Simulation summary

[LDA] monoclinic VTiNbTaO₈ [Cm]: ΔHf = -2.98 eV/atom
[PBE] hexagonal W₂TaC₃ [P6̄m2] (remark: doubtful: it includes the strain energy of another functional's geometry): ΔHf = -0.23 eV/atom
[PBE] rhombohedral OsCuO₃ [R3̄c]: ΔHf = -0.70 eV/atom
[SevenNet-0 (machine-learned potential)] rhombohedral InLiRb₂Cl₆ [R3̄m]: ΔHf = -1.71 eV/atom
[PET-OMat-S (machine-learned potential)] monoclinic Cd₃ZnSe₂S₂ [Pm]: ΔHf = -0.64 eV/atom
[optB88-vdW] monoclinic PtZrTa₂Se₈ [C2] (remark: doubtful: it includes the strain energy of another functional's geometry): ΔHf = -0.77 eV/atom
[PBE+D3(BJ)] monoclinic SnPbCaSrO₆ [Cm]: ΔHf = -2.02 eV/atom
[PBE] triclinic BiSbAsPO₁₀ [P1]: ΔHf = -1.29 eV/atom
[PBE] osbornite (titanium(III) nitride): ΔHf = -1.71 eV/atom; vs experiment: formation enthalpy -338 kJ/mol (rock-salt (B1), 293 K)
[PBE+D3(BJ)] trigonal ordered Cd₀.₂₅Zn₀.₇₅O [P3m1] (remark: doubtful: it includes the strain energy of another functional's geometry): ΔHf = -1.28 eV/atom
[TPSS] cubic perovskite barium metastannate (remark: doubtful: it includes the strain energy of another functional's geometry): ΔHf = -2.32 eV/atom
[PBEsol] orthorhombic ordered Ta₀.₅Nb₀.₅P [Imm2]: ΔHf = -1.07 eV/atom
[PBE] rhombohedral Ti₂CN [R3̄m]: ΔHf = -1.35 eV/atom
[PBE] MnP-type NiSi [Pnma]: ΔHf = -0.50 eV/atom; vs experiment: formation enthalpy -89.6 kJ/mol (298 K)
[PBEsol] Nb4Zn2AgAl6Si3 [Pmm2]: ΔHf = -0.31 eV/atom
[PBEsol] rock-salt lutetium monobismuthide: ΔHf = -0.76 eV/atom
[LDA] Ga2Al3As2P3 [Cm]: ΔHf = -0.47 eV/atom
[LDA] Cs4BiNbBr12 [R-3m] (remark: doubtful: it includes the strain energy of another functional's geometry): ΔHf = -1.55 eV/atom
[PBE] tetragonal AlZn₂Ni₃ [P4/mmm]: ΔHf = -0.37 eV/atom
[PBEsol] tetragonal Ru₃FeCr₄N₂ [I4/mmm]: ΔHf = -0.14 eV/atom
[PBEsol] ZrTiO4 [I41md]: ΔHf = -3.26 eV/atom; vs experiment: ZrTiO4 (Pbcn): formation enthalpy -2024.1 kJ/mol (298 K)
[r2SCAN] Cd3HgSe2S2 [Pm] (remark: doubtful: it includes the strain energy of another functional's geometry): ΔHf = -0.63 eV/atom
[r2SCAN+rVV10] rhombohedral BiSnSbTe₄ [R3̄m]: ΔHf = -0.23 eV/atom
[PBE] Cs6OCl4 [R-3c] (remark: doubtful: it includes the strain energy of another functional's geometry): ΔHf = -1.70 eV/atom
[PBE+D3(BJ)] trigonal ordered Al₀.₇₅In₀.₂₅N [P3m1]: ΔHf = -1.06 eV/atom
[rSCAN] orthorhombic WNbTa₂O₈ [Pmmm] (remark: doubtful: it includes the strain energy of another functional's geometry): ΔHf = -2.59 eV/atom
[MACE-MPA-0+D3(BJ) (machine-learned potential)] monoclinic Sc₂Lu₅LaO₁₂ [Cm]: ΔHf = -3.80 eV/atom
[PET-OMat-S (machine-learned potential)] PbSiSn2 [Cm]: ΔHf = 0.21 eV/atom
[MACE-MPA-0 (machine-learned potential)] monoclinic In₂ScN₃ [Cc]: ΔHf = -0.53 eV/atom
[PET-MAD-S 1.6 (machine-learned potential)] Sb₃AsP₃I₃, freestanding sheet: ΔHf = -0.04 eV/atom
[PET-MAD-S 1.6 (machine-learned potential)] orthorhombic ordered NbAs₀.₅P₀.₅ [Imm2]: ΔHf = -0.95 eV/atom
[PBE] monoclinic PdSeS [P2₁/c] (remark: doubtful: it includes the strain energy of another functional's geometry): ΔHf = -0.23 eV/atom